Simulation summary

1. Sc2PdB3C3Bi in R3, temperature: 300: Boltzmann equation in the hybrid HSE06 lattice thermal conductivity in its worst direction at 300 K by the Boltzmann equation in HSE06 3.30 W/(m K), ratio of the best direction's lattice thermal conductivity to the worst's at 300 K by the Boltzmann equation in HSE06 8.39, mean width of the phonons, as a share of their frequency, at 300 K by the Boltzmann equation in HSE06 1.02 %, share of the lattice thermal conductivity that is tunnelling between modes at 300 K by the Boltzmann equation in HSE06 1.55 %